crystal  symmetry  method  N(E) within ~0.2 eV of EF [states/eV per atom]
CaCdSn  P-62m  WC  0.140